Computed values

* HgGa₄Sb₄Te [Cm], neutral vacant Ga site (Va_Ga): r2SCAN+rVV10 change in total supercell magnetisation on introducing a vacancy 0.00 μ_B
* NaCa₃VN₄ [P1̄], neutral vacant N site (Va_N): DFT (r2SCAN) change in total supercell magnetisation on introducing a vacancy 1 μ_B
* Ca₃PbTi₄O₁₂ [Pm], neutral vacant O site (Va_O): DFT (r2SCAN) change in total supercell magnetisation on introducing a vacancy 0.00 μ_B
* KBaPO4 [Pnma], neutral Ba vacancy: DFT (r2SCAN) change in total supercell magnetisation on introducing a vacancy 1.98 μ_B